First-principles data

At the rVV10 level, a neutral Ge vacancy (site 2 of 5) in Sn3Ge5Se5Te3 [Pm] (32-atom cell) (remark: doubtful: the cells may differ in a second way, such as a distortion that only some of them made, so their differences needn't come from the stated change) shows an average outward movement of the atoms coordinating the defect site of 0.486 Å.

According to r2SCAN, a neutral Zn vacancy (site 4 of 5) in CdZn7Se2Te6 [Pmm2] (32-atom cell) has an average outward movement of the atoms coordinating the defect site of -0.062 Å and a largest host-atom relaxation distance of 0.141 Å.